Computed values

When C8H7CuIN3 (space group P-1) is calculated with r2SCAN+rVV10, the hole effective mass m_h* at 5° from [100] is 5.0 m_e, the m_h at 13° to [001] is 10 m_e and the effective mass of holes at 6° to the ac-plane normal is 19 m_e.
When MgCN2 (space group I-42d, No. 122) is calculated with r2SCAN, the energy above the ground-state hull is 94 meV per atom, the cohesive energy of the solid is 5.39 eV atom⁻¹ and the ρ is 1.94 g/cm³.
When sodium palladium platinum hydride (Na4PdPtH4) (space group P4/mmm, No. 123) is calculated with r2SCAN, the −ε_1/ε_2 at 633 nm is 0.56, the absorptance averaged over the solar spectrum in the opaque limit is 60 %, the daylight transmittance of a 10 nm film is 61 %, the width of the hyperbolic region is 0.14 eV and the absorptive part ε_2 of the interband dielectric function averaged from 800 to 2500 nm is 13.
We ran r2SCAN on SrScRh6B4 (space group Pmmm) and found that its 4d-projected local density of states at the Fermi level per eV per strontium atom is 0.27, its 3d-projected local density of states at the Fermi level per eV per scandium atom is 0.75, its 4d-projected local density of states at the Fermi level per eV per rhodium atom is 0.25 and its 2p-projected local density of states at the Fermi level per eV per boron atom is 0.13.
When Na2Th(PO4)2 (space group C2/c, No. 15) is calculated with r2SCAN, the ⟨q_Bader⟩(Na) is 0.91 e, the ⟨q_Bader⟩(Th) is 2.91 e, the ⟨q_Bader⟩(P) is 3.87 e and the ⟨q_Bader⟩(O) is -1.56 e.
We ran HSE06 on CsSr2OsO5 (space group Immm) and found that its calculated band gap is 2.57 eV.
We ran r2SCAN on manganese nickel platinum nitride (MnNi2PtN) (space group P4/mmm, No. 123) and found that its elastic constant C11 is 347 GPa, its elastic constant C12 is 143 GPa, its elastic constant C13 is 135 GPa, its elastic constant C33 is 360 GPa, its elastic constant C44 is 81.4 GPa and its elastic constant C66 is 71.7 GPa.
We ran r2SCAN+rVV10 on sodium uranium plutonium sulfide (Na2UPu2S6) (space group C2/m, No. 12) and found that its effective hole mass parallel to a is 0.80 m_e, its hole effective mass along [010] is 2.6 m_e and its m_h* (⊥ ab plane) is 24 m_e.
We ran r2SCAN+rVV10 on Mg2Cd2O3(OH)2 (space group P-3m1, No. 164) and found that its shortest O–H bond length is 0.96 Å, its shortest Mg–O bond length is 2.09 Å and its shortest Cd–O bond length is 2.31 Å.
We ran r2SCAN+rVV10 on C8H9NO3 (space group P-1, No. 2) and found that its elastic constant C11 is 42.7 GPa, its elastic constant C12 is 9.4 GPa, its elastic constant C13 is 17.1 GPa, its elastic constant C22 is 20.6 GPa, its elastic constant C23 is 8.4 GPa and its elastic constant C33 is 21.1 GPa.
When sodium hafnium sulfide (Na2HfS3) (space group C2/m, No. 12) is calculated with r2SCAN, the shortest Hf–S bond length is 2.55 Å and the shortest Na–S bond length is 2.73 Å.
When intermetallic Y3Ru2Al9 (space group Immm, No. 71) is calculated with r2SCAN, the 4d-projected local density of states at the Fermi level per eV per yttrium atom is 0.58, the 4d-projected local density of states at the Fermi level per eV per ruthenium atom is 0.88 and the 3p-projected local density of states at the Fermi level per eV per aluminum atom is 0.25.
We ran r2SCAN+rVV10 on rubidium sodium selenide (RbNaSe3) (space group Cmc21, No. 36) and found that its energy above the ground-state hull is 24 meV per atom, its cohesive energy of the solid is 2.88 eV atom⁻¹ and its ρ is 3.92 g/cm³.
When La2YPdPt2Sn3 (space group Amm2, No. 38) is calculated with r2SCAN, the volume per atom is 23.2 Å³ per atom.
We ran r2SCAN on intermetallic La3Ir2Ga4 (space group C2/m, No. 12) and found that its elastic constant C44 is 36.9 GPa, its elastic constant C55 is 23.2 GPa, its elastic constant C66 is 24.1 GPa, its elastic constant C15 is -20.2 GPa, its elastic constant C25 is -15.3 GPa and its elastic constant C35 is -11.5 GPa.
We ran r2SCAN+rVV10 on C14H16NiO2P2Se4 (space group P-1, No. 2) and found that its nickel 3d occupation number per atom is 8.8, its barycentre of the filled part of the Ni 3d band referenced to the valence band edge E_v is -0.96 eV, its hydrogen 1s occupation number per atom is 0.7, its barycentre of the filled part of the H 1s band referenced to the valence band edge E_v is -6.55 eV, its carbon 2p occupation number per atom is 2.9 and its barycentre of the filled part of the C 2p band referenced to the valence band edge E_v is -5.83 eV.